Simulation summary

Formula  Symmetry  Case  Method  Near-Fermi-level density of states (DOS, window half-width ≈ 0.4 eV) [states/eV per atom]  Spin polarisation near the Fermi level [%]  Total spin moment per cell [μ_B]  Largest local magnetic moment (spin contribution) [μ_B]
CuMn5S8  I-4m2  Cd incorporated on the Mn sublattice (4-fold site), substitution level 1/10  PBEsol  0.603  -55.05  13.19  3.370